DFT results

Within scalar-relativistic r2SCAN, an isolated system of one neutral sulfur atom and one neutral yttrium atom (lowest electronic state identified) is found to have a HOMO eigenvalue at an interatomic distance of 0.5 Å of -4.27 eV, a HOMO eigenvalue at an interatomic distance of 0.6 Å of -4.04 eV, a HOMO eigenvalue at an interatomic distance of 0.7 Å of -4.43 eV, a HOMO eigenvalue at an interatomic distance of 0.8 Å of -4.24 eV, a HOMO eigenvalue at an interatomic distance of 0.9 Å of -2.86 eV and a HOMO eigenvalue at an interatomic distance of 1 Å of -3.31 eV.

Within r2SCAN+rVV10, one NH3 molecule in amorphous SiBCN with 8% H (modelled as Si28B24N54C8H10) (at one cell's bottleneck, centred 1.47 Å from the nearest atom of the undisturbed glass, closest contact H to N 1.93 Å) (remark: not checked against measurements; the glass is a bond-switching model; for the intact gas, which may also react with the glass; the gas only turns or shifts at the saddle; counted from a lower form of the glass; a lower path may be missing) is found to have an activation energy for permeation, from the gas phase to the top of the easiest path through the glass of 2.39 eV, a percolation barrier for diffusion through the glass, measured from the deepest site of 3.61 eV and a ΔZPE (permeation barrier) of 0.14 eV.

the gas-phase dissociation GaCl2Br⁺ → GaClBr + Cl⁺ was studied in ωB97M-V//ωB97X-D3(BJ) (remark: not checked against measurements), where its ΔE_diss(0 K) equals 6.24 eV.

A surface Zr atom (bonded to 7 O, and to F of the adsorbate; 1.6 Å below the adsorbate-free surface's top heavy atom) beside reacted SiF4 (split into F3Si (on O and Zr) and F (on Zr)) on bare monoclinic ZrO2(-111) (coverage 0.75 per nm²) was studied in PBEsol ΔSCF on r2SCAN+rVV10 geometries (remark: its lab check passed, but had no case like this; other products may be lower; less sure for a transition metal in a compound), where its Zr 3d5/2 BE shift from the substrate signal equals 0.24 eV.

Within PBE0-D3(BJ)//ωB97X-D3(BJ), electron ionization of gaseous MgI with loss of a neutral iodine atom to leave Mg⁺ + 2e⁻ (remark: not checked against measurements) is found to have a thermochemical threshold E_th(0 K) of 9.62 eV.

Within optB88-vdW//rev-vdW-DF2, Si/Ti-terminated Ti5Si3(0001) with adsorbed HF (remark: the same calculation in rev-vdW-DF2 missed its lab check on binding energies; the program warned about an electronic state) is found to have a harmonic-oscillator adsorption free energy at 10 Pa, 200 °C of 0.45 eV, a harmonic-oscillator adsorption free energy at 10 Pa, 300 °C of 0.66 eV and a harmonic-oscillator adsorption free energy at 10 Pa, 400 °C of 0.87 eV.

Within PBEsol, wurtzite-structure Al0.75Sc0.25N with 6.25% cation-site occupancy by silicon and 2.08% charge-compensating metal-site vacancies ((0001) film, ε_xx = ε_yy = +2%, single SQS cell (Al32Sc12Si3N48)) (remark: the same calculation in r2SCAN+rVV10 missed its lab check) is found to have an ε_xx^∞ (x ⊥ c) of 5.26 and an ε∞ (E ∥ c) of 5.57.

the elementary step RuH2* + H* → RuH* + H2* on Ru(0001) was studied in optB88-vdW//rev-vdW-DF2 (remark: the same calculation in rev-vdW-DF2 missed its lab check), where its E_act vs. separately adsorbed reactants equals 1.00 eV.